{"formula": "Cd2Ru(CN)6", "sg": "P-31m", "xc": "r2SCAN", "one-dimensional rms displacement of Cd atoms at 0 K [Å]": 0.042, "one-dimensional rms displacement of Ru atoms at 0 K [Å]": 0.037, "one-dimensional rms displacement of C atoms at 0 K [Å]": 0.062, "one-dimensional rms displacement of N atoms at 0 K [Å]": 0.072}
{"formula": "Ag2SnGeS4", "sg": "Pmn21, orthorhombic", "case": "at T = 300 K", "xc": "r2SCAN", "κ_L,a [W/(m K)]": 0.88, "κ_ph ∥ b [W/(m K)]": 0.63, "κ_ph ∥ c [W/(m K)]": 0.89}
{"formula": "MgCd3S4", "sg": "P-43m", "case": "holes", "xc": "HSE06 with spin–orbit coupling", "absolute Seebeck coefficient S(T = 600 K) at doping level N = 1e+18 cm⁻³ [μV/K]": 716, "absolute Seebeck coefficient S(T = 600 K) at doping level N = 1e+19 cm⁻³ [μV/K]": 518, "absolute Seebeck coefficient S(T = 600 K) at doping level N = 1e+20 cm⁻³ [μV/K]": 322, "absolute Seebeck coefficient S(T = 600 K) at doping level N = 1e+21 cm⁻³ [μV/K]": 145}
{"formula": "BaNiMo2O8", "sg": "R-3, rhombohedral", "case": "at T = 600 K", "xc": "r2SCAN+U", "lattice contribution to the thermal conductivity [W/(m K)]": 1.1, "phonon thermal conductivity of the isotopically pure crystal [W/(m K)]": 1.1, "lattice thermal conductivity including grain-boundary scattering (100 nm grains) [W/(m K)]": 1.0, "phonon thermal diffusivity [mm²/s]": 0.40, "volumetric heat capacity at constant volume [MJ/(m³ K)]": 2.66, "heat-capacity-weighted phonon–phonon linewidth in per cent of frequency": 7.9}
{"formula": "Bi2In2Se5", "sg": "P-3m1", "xc": "HSE06 with spin–orbit coupling", "n_i at 300 K [cm^-3]": 3.7e+20, "n_i at 600 K [cm^-3]": 4.3e+20, "n_i at 900 K [cm^-3]": 5.4e+20}
{"formula": "AgAuIn2O4", "sg": "P-6m2, hexagonal", "xc": "r2SCAN", "remark": "without LO-TO splitting", "ω_max(Γ) [cm^-1]": 659}
{"formula": "HoCuPb", "sg": "P63mc, hexagonal", "case": "electron carriers", "xc": "r2SCAN with spin–orbit coupling", "remark": "The undoped crystal's own electrons and holes change the coefficient by 10 μV/K or more up to 10²¹ per cm³ at 300 K, up to 10²¹ at 600 K and up to 10²¹ at 900 K, and the second set's often at heavier doping and lower temperature too. Those values hang on the overlap, and on giving electrons and holes the same relaxation time. r2SCAN can close a real gap. In the DFT code and without spin-orbit coupling, HSE06 gives these bands no gap", "absolute Seebeck coefficient S(T = 300 K) at doping level N = 1e+18 cm⁻³ [μV/K]": -15, "absolute Seebeck coefficient S(T = 300 K) at doping level N = 1e+19 cm⁻³ [μV/K]": -15, "absolute Seebeck coefficient S(T = 300 K) at doping level N = 1e+20 cm⁻³ [μV/K]": -15, "absolute Seebeck coefficient S(T = 300 K) at doping level N = 1e+21 cm⁻³ [μV/K]": -14}
{"formula": "ZnAl4S7", "sg": "Pmn21, orthorhombic", "case": "at T = 600 K", "xc": "r2SCAN+rVV10", "cubic anharmonicity of the forces at classical thermal amplitudes as a percentage of the harmonic term": 25, "Γ_4ph as a percentage of Γ_total for heat-carrying phonons": 24, "off-diagonal contribution to lattice thermal conductivity in percent": 20}
{"formula": "lanthanum diphosphide (LaP2)", "sg": "Cc, monoclinic", "case": "hole transport", "xc": "r2SCAN with spin–orbit coupling", "remark": "The undoped crystal's own electrons and holes change the coefficient by 10 μV/K or more up to 10¹⁸ per cm³ at 600 K and up to 10¹⁹ at 900 K, and the second set's often at heavier doping and lower temperature too. Those values, of which some even have their sign reversed, hang on the gap, and on giving electrons and holes the same relaxation time. r2SCAN usually makes a gap too narrow. HSE06 gives these bands a gap of 1.02 eV", "absolute Seebeck coefficient S(T = 300 K) at doping level N = 1e+18 cm⁻³ [μV/K]": 459, "absolute Seebeck coefficient S(T = 300 K) at doping level N = 1e+19 cm⁻³ [μV/K]": 265, "absolute Seebeck coefficient S(T = 300 K) at doping level N = 1e+20 cm⁻³ [μV/K]": 104, "absolute Seebeck coefficient S(T = 300 K) at doping level N = 1e+21 cm⁻³ [μV/K]": 32}
{"formula": "BaSi7N10", "sg": "Pc, monoclinic", "xc": "r2SCAN", "ferroelectric switching barrier (upper bound) [meV/atom]": 274, "upper bound on the polar well depth [meV/atom]": 228, "upper bound on the theoretical polarization switching field [MV/cm]": 121, "energy of the nonpolar reference structure relative to the polar phase [meV/atom]": 241}
{"formula": "TlPrMo2O8", "sg": "P4/nnc, tetragonal", "case": "at T = 300 K", "xc": "r2SCAN", "κ_L,a [W/(m K)]": 1.1, "κ_ph ∥ b [W/(m K)]": 1.1, "κ_ph ∥ c [W/(m K)]": 1.3}
{"formula": "Sm2MnGa6", "sg": "Fm-3m", "xc": "r2SCAN", "upper limit of the phonon spectrum [cm^-1]": 271, "phonon band centre [cm^-1]": 147, "equivalent Debye temperature for the first phonon frequency moment [K]": 282, "widest phononic band gap [cm^-1]": 15, "zero-point vibrational energy (ZPVE) [meV/atom]": 27.3, "gravimetric heat capacity at constant volume (298 K) [J/(g K)]": 0.277}
{"formula": "Li2MnBr4", "sg": "Cmmm, orthorhombic", "xc": "r2SCAN+U and HSE06", "static relative permittivity": 10.9}
{"formula": "Na3BiO4", "sg": "P2/c", "case": "at 300 K", "xc": "r2SCAN", "wavenumber below which modes carry 50% of the heat in a polycrystal with 100 nm grains [cm^-1]": 64, "wavenumber below which modes carry 90% of the heat in a polycrystal with 100 nm grains [cm^-1]": 323}
{"formula": "HfGe2O6", "sg": "C2/c, monoclinic", "case": "hole transport", "xc": "HSE06 with spin–orbit coupling", "absolute Seebeck coefficient S(T = 300 K) at doping level N = 1e+18 cm⁻³ [μV/K]": 703, "absolute Seebeck coefficient S(T = 300 K) at doping level N = 1e+19 cm⁻³ [μV/K]": 505, "absolute Seebeck coefficient S(T = 300 K) at doping level N = 1e+20 cm⁻³ [μV/K]": 308, "absolute Seebeck coefficient S(T = 300 K) at doping level N = 1e+21 cm⁻³ [μV/K]": 122}
{"formula": "Ag3TaSe2S2", "sg": "Cmm2", "case": "holes", "xc": "r2SCAN with spin–orbit coupling", "absolute Seebeck coefficient S(T = 900 K) at doping level N = 1e+18 cm⁻³ [μV/K]": 728, "absolute Seebeck coefficient S(T = 900 K) at doping level N = 1e+19 cm⁻³ [μV/K]": 530, "absolute Seebeck coefficient S(T = 900 K) at doping level N = 1e+20 cm⁻³ [μV/K]": 334, "absolute Seebeck coefficient S(T = 900 K) at doping level N = 1e+21 cm⁻³ [μV/K]": 150}